formula	symmetry	system	theory	remark	result
free-standing monolayer 1H-WS2 with a vacancy of one W and three of its S neighbours (cut from the upper face)	-	in a periodic sheet of 77 atoms	r2SCAN+rVV10	the defect has reconstructed, with an atom moved to another site	net spin moment 0.00 μB; radius of the widest straight channel through the sheet (to the nuclei) 1.71 Å; largest displacement of an atom as the defect relaxes 2.45 Å
bare amorphous InGaZnO4	-	reaction N2H4 → NHNH2* + H* (dissociative adsorption), 1.16 nm² cell	r2SCAN+rVV10	one patch of a glass that a learned potential made; charges from the smooth valence density	total Bader charge of the atoms that came from the gas (at the transition state) 0.12 e; total Bader charge of the atoms that came from the gas (with the products adsorbed) 0.16 e
amorphous ternary oxide containing gallium and zinc in a mole ratio of 5 to 1	-	Ga atom (neighbours O at 1.78, 1.84, 1.88 and 2.09 Å; nearest metal Ga at 3.11 Å; 1.68 Å from the defect) at an O vacancy (charge +2; the missing O was bonded to 3 Ga; nearest metals Ga at 1.7 Å, Ga at 2.4 Å, Ga at 2.7 Å, Ga at 2.9 Å and Ga at 3.2 Å)	DFT-r2SCAN	such values missed their lab check; a learned potential made the glass	quadrupole coupling C_Q of ⁷¹Ga 32.5 MHz; field-gradient asymmetry η 0.55
H2O* + O* → 2 OH* on the Al-terminated NiAl(100) surface	-	-	optB88-vdW//rev-vdW-DF2	the same calculation in rev-vdW-DF2 missed its lab check; no saddle, as the path falls straight to the products	energy of the proposed path's top above the separately adsorbed reactants 0.04 eV
cubic Sc2O3	-	F_O-Al_Sc complex, charge +1, C1 symmetry	HSE06 at r2SCAN's lattice	-	bond length Al-O (the shortest at the defect) 1.846 Å; mean distance from F to 2 Sc neighbours (for the defect's F) 2.186 Å
OsSi	No. 221	freestanding [111]-oriented nanowire, 0.44 nm in diameter,, 6 atoms per repeat, as Os3Si3	PBEsol on rescaled r2SCAN geometries	-	density of states at the Fermi level 1.29 states/(eV atom)
ZrB2	No. 191	AlB2-type structure, in tension along [2-1-10], other stresses relaxed	DFT-r2SCAN	past the first instability in r2SCAN	transverse strain (along [0001], at 27.5% tensile strain) -5.1 %; transverse strain (along [0001], at 30% tensile strain) -5.3 %; transverse strain (along [0001], at 32.5% tensile strain) -5.3 %
Hf0.25Zr0.75O2 (polar orthorhombic Pca2₁) doped with Al on 6.25% of the cation sublattice and charge-balanced by vacancies on 1.56% of O sites	-	stress-free, one quasi-random Zr23Hf7Al2O63 cell	r2SCAN+rVV10	not checked against measurements	mean optical permittivity 4.87
a-InGaZnO (In:Ga:Zn = 1:3:6)	-	O atom (bonded to 1 In, 2 Ga and 1 Zn; 2.73 Å from the defect) at an O vacancy (charge +2; the missing O was bonded to 1 Ga and 2 Zn; nearest metals Zn at 2.3 Å, Zn at 2.4 Å, Ga at 2.5 Å, Zn at 2.9 Å and Ga at 3.0 Å)	DFT-r2SCAN	such values missed their lab check; a learned potential made the glass	quadrupole coupling C_Q of ¹⁷O 1.78 MHz; field-gradient asymmetry η 0.87
Pd at the Mo/SiO2 coincidence phase boundary, (110) plane of Mo against the O-terminated (0001) plane of α-quartz SiO2	-	one solute atom per 1.19 nm², matched at 17:6 surface cells, rotated by 4.7°, SiO2 strained by -0.9% and -4.3%	DFT-PBEsol	the same calculation in r2SCAN missed its lab check; an idealized interface, with no sites tried inside the SiO2; the partner has distorted; the conductor would break within itself first; the fracture surfaces are metastable; the bare oxygen-rich face may have a lower form	Rice-Wang change in the work of separation per solute atom (negative if embrittling) (solute on the Mo fracture surface) -1.05 eV
rutile GeO2	P42/mnm	Si on Ge's site next to a vacancy of O, in its lowest form at each charge	DD-r2SCAN	not checked against measurements	lowest principal value of the elastic dipole (positive if it expands the crystal) (charge 0) -18.1 eV; middle principal value of the elastic dipole (positive if it expands the crystal) (charge 0) -2.0 eV; highest principal value of the elastic dipole (positive if it expands the crystal) (charge 0) 4.0 eV
H interstitial near the interface between HfO2/SiO2 and Si0.75Ge0.25(001) strained to Si	-	0.6 Å into the amorphous SiO2 from interface 4, the lower (001) face of Si0.75Ge0.25 against SiO2, bonded to 2 Si at charge +1, bonded to 1 Si at charge -1	DFT-HSE06	one site in one model	intrinsic atomic orbital (IAO) charge of the H atom (charge state -1) -0.12 e